| Formula | Space group | System | Method | Average volume per atom [Å^3/atom] |
|---|---|---|---|---|
| orthorhombic Pt₃Cu | Pmmm | +2.4% [001] uniaxial strain | MEAM (force field) | 14.5 |
| tetragonal Ta₂S₅ | I4/mmm | under 3 GPa | DFT-PBEsol | 31.7 |
| C2GeSi | C2/m | - | DFT-PBE | 12.2 |
| monoclinic IrCoNi₂Si₄ | Pm | -2.4% (001) biaxial strain | PET-MAD-S 1.6 (machine-learned potential) | 12.1 |